Formula & Space group & System & Method & Result \\
\hline
hexagonal InAlO$_3$ (indium aluminum oxide) & P6$_3$/mmc & -1% uniaxial strain along [0001] & PBEsol & energy relative to the unstrained cell 0.861 meV/atom; uniaxial stress, positive in tension -2.318 GPa \\
tetragonal ordered InP$_{0.25}$As$_{0.25}$Sb$_{0.5}$ & I-4 & +1.5% biaxial strain in the (001) plane, other dimensions held & LDA & energy relative to the unstrained cell 4.782 meV/atom; mean in-plane stress, positive in tension 1.693 GPa \\